DFT results

[HSE06+D3(BJ)] 1T-platinum diselenide, Lu_Pt defect, site fraction 1/9 (remark: doubtful: it includes the strain energy of another functional's geometry): substitutional energy = -2.0 eV
[DFT-PBEsol] Sc₃Zr in No. 187, Na_Zr defect, site fraction 1/9: electronic density of states near the Fermi level (within about 0.4 eV) = 1.540 states/eV per atom